First-principles data

PbGe$_{3}$SSe$_{3}$ (Cm, #8); DFT (PBEsol); crystal density 6.289 g/cc; mean distance to the closest neighbouring atom 2.657 Å; lattice parameter a 13.49 Å; b-axis lattice constant 3.974 Å; c lattice constant 6.936 Å; angle β between the conventional lattice vectors a and c 99.74 degrees
Y$_{4}$FeZn$_{3}$ (P4/mmm, #123); DFT (PBEsol); crystal density 6.022 g/cc; mean distance to the closest neighbouring atom 2.987 Å; lattice parameter a 3.451 Å; c lattice constant 14.07 Å; mean first-shell distance ⟨R⟩ for the Y site 3.147 Å
ZnAl$_{2}$Se$_{4}$ (zinc aluminum selenide) (R$\bar{3}$m, #166); r2SCAN+D3(BJ); crystal density 4.443 g/cc; mean distance to the closest neighbouring atom 2.383 Å; lattice parameter a 3.834 Å; mean distance between the zinc site and the 6 closest atoms 2.599 Å [lab value: ZnAl2Se4 (chalcopyrite type, I-4): density = 4.37 g/cm³]
ZrTiCrC (P$\bar{6}$m2, #187); DFT (PBEsol); crystal density 6.037 g/cc; mean distance to the closest neighbouring atom 2.280 Å; lattice parameter a 3.014 Å; c lattice constant 14.20 Å; mean distance between the titanium site and the 12 closest atoms 2.970 Å
TiMo$_{2}$TaTe$_{8}$ (Pmm2, #25); r2SCAN+rVV10; crystal density 7.544 g/cc; mean distance to the closest neighbouring atom 2.743 Å; lattice parameter a 3.625 Å; b-axis lattice constant 13.82 Å; c lattice constant 6.332 Å; mean distance between the tantalum site and the 6 closest atoms 2.783 Å
Co$_{4}$CuAl$_{3}$ (R$\bar{3}$m, #166); r2SCAN meta-GGA; crystal density 7.089 g/cc; mean distance to the closest neighbouring atom 2.422 Å; lattice parameter a 3.975 Å; c lattice constant 19.52 Å; mean first-shell distance ⟨R⟩ for the Co site 2.536 Å
SnMnCrO$_{6}$ (P312, #149); r2SCAN meta-GGA; crystal density 5.835 g/cc; mean distance to the closest neighbouring atom 1.909 Å; lattice parameter a 4.889 Å; c lattice constant 4.421 Å; mean distance between the tin site and the 6 closest atoms 2.083 Å
Zn$_{3}$CdGe$_{4}$As$_{6}$Sb$_{2}$ (P1, #1); r2SCAN meta-GGA; crystal density 5.436 g/cc; mean distance to the closest neighbouring atom 2.482 Å; lattice parameter a 7.062 Å; b-axis lattice constant 7.099 Å; c lattice constant 8.291 Å; mean distance between the germanium site and the 4 closest atoms 2.502 Å
ZrNbMo$_{2}$N$_{4}$ (P$\bar{3}$m1, #164); r2SCAN meta-GGA; crystal density 8.408 g/cc; mean distance to the closest neighbouring atom 2.172 Å; lattice parameter a 2.978 Å; c lattice constant 22.22 Å; mean distance between the zirconium site and the 6 closest atoms 2.297 Å
Mn$_{5}$CoPd$_{3}$Pt (P4mm, #99); DFT (PBEsol); crystal density 10.21 g/cc; mean distance to the closest neighbouring atom 2.605 Å; lattice parameter a 2.912 Å; c lattice constant 16.25 Å; mean distance between the manganese site and the 12 closest atoms 2.716 Å
CaSc$_{2}$Zn$_{6}$ (P6/mmm, #191); DFT (PBEsol); crystal density 5.447 g/cc; mean distance to the closest neighbouring atom 2.626 Å; lattice parameter a 7.571 Å; c lattice constant 3.207 Å; mean distance between the scandium site and the 12 closest atoms 2.973 Å
Ti₂CoRuGe₂ (Pmc2₁, #26); r2SCAN meta-GGA; crystal density 7.708 g/cc; mean distance to the closest neighbouring atom 2.472 Å; lattice parameter a 3.903 Å; b-axis lattice constant 7.134 Å; c lattice constant 6.205 Å; mean distance between the ruthenium site and the 12 closest atoms 2.717 Å
Y$_{2}$ZnSnO$_{6}$ (C2/m, #12); HSE06 hybrid DFT; crystal density 6.101 g/cc; mean distance to the closest neighbouring atom 2.072 Å; lattice parameter a 9.864 Å; b-axis lattice constant 5.528 Å; c lattice constant 5.422 Å; angle β between the conventional lattice vectors a and c 122.5 degrees
MgVN$_{2}$ (R$\bar{3}$m, #166), spins alternating (0001) planes; DFT (PBEsol); crystal density 4.756 g/cc; mean distance to the closest neighbouring atom 2.055 Å
Mn$_{3}$ZnGe$_{2}$ (P6/mmm, #191); DFT (PBEsol); crystal density 7.202 g/cc; mean distance to the closest neighbouring atom 2.461 Å; lattice parameter a 5.033 Å; c lattice constant 3.946 Å; mean distance between the zinc site and the 6 closest atoms 2.517 Å
Fe$_{4}$Co$_{6}$Pd$_{5}$Pt (P$\bar{1}$, #2); DFT (PBEsol); crystal density 10.86 g/cc
WHfSi3C5 (P3m1); r2SCAN meta-GGA; crystal density 7.051 g/cc; mean distance to the closest neighbouring atom 1.937 Å; lattice parameter a 3.171 Å; c lattice constant 13.70 Å; mean distance between the hafnium site and the 4 closest atoms 2.117 Å
Mn$_{2}$Fe$_{3}$Pd$_{2}$ (I4mm, #107); DFT (PBEsol); crystal density 9.626 g/cc; mean distance to the closest neighbouring atom 2.458 Å; lattice parameter a 2.769 Å; c lattice constant 22.07 Å; mean distance between the palladium site and the 12 closest atoms 2.722 Å
Ge2H12Al2N2 (P21/c); r2SCAN+rVV10; crystal density 1.803 g/cc; mean distance to the closest neighbouring atom 1.387 Å; lattice parameter a 4.749 Å; b-axis lattice constant 7.417 Å; c lattice constant 13.09 Å; angle β between the conventional lattice vectors a and c 107.0 degrees
MgAu$_{2}$CoC (P4/mmm, #123); r2SCAN meta-GGA; crystal density 11.24 g/cc; mean distance to the closest neighbouring atom 2.208 Å; lattice parameter a 4.374 Å; c lattice constant 3.777 Å; mean distance between the gold site and the 2 closest atoms 2.187 Å
Rb$_{4}$AuI$_{2}$Cl (Imma, #74); HSE06 hybrid DFT; crystal density 3.703 g/cc; mean distance to the closest neighbouring atom 3.525 Å; lattice parameter a 10.14 Å; b-axis lattice constant 14.37 Å; c lattice constant 10.19 Å
CoCu$_{2}$In$_{4}$ (R$\bar{3}$m, #166); DFT (PBEsol); crystal density 8.599 g/cc; mean distance to the closest neighbouring atom 2.689 Å; lattice parameter a 3.127 Å; c lattice constant 44.16 Å; mean distance between the indium site and the 12 closest atoms 2.979 Å
NiCu$_{6}$ (C2/m, #12); DFT (PBEsol); crystal density 9.366 g/cc; mean distance to the closest neighbouring atom 2.490 Å; lattice parameter a 8.313 Å; b-axis lattice constant 2.508 Å; c lattice constant 7.519 Å; angle β between the conventional lattice vectors a and c 95.71 degrees
Hf$_{5}$Pt$_{3}$ (P4/mmm, #123); r2SCAN meta-GGA; crystal density 16.16 g/cc; mean distance to the closest neighbouring atom 2.862 Å; lattice parameter a 3.288 Å; c lattice constant 14.04 Å; mean distance between the platinum site and the 8 closest atoms 2.867 Å